| Formula | Space group | Functional | Net moment [μB/atom] |
|---|---|---|---|
| AlMn<sub>3</sub>La<sub>4</sub>Si<sub>4</sub>B<sub>12</sub> | C222 | r2SCAN | 0.00 |
| Mo<sub>2</sub>Nb<sub>2</sub>Ba<sub>3</sub>O<sub>12</sub> | C2/c | r2SCAN | 0.00 |
| Sc2CrN3 | P-3m1 | r2SCAN | 0.00 |
| MnAlO<sub>4</sub>H | Pm | r2SCAN | 0.00 |